First-principles data

Formula & Symmetry & Theory & Result \\
\hline
Cu3Au-type Ni$_{3}$Pt & - & PBE & lowest zone-center optical phonon frequency (negative if imaginary) 149.6 cm^-1 \\
ordered Cd$_{0.5}$Zn$_{0.5}$Te & P6$_{3}$mc & PBE & unit cell dimension a 4.517 angstrom; c 14.86 angstrom; theoretical density 5.476 g cm⁻³; mean nearest-neighbor separation 2.725 angstrom \\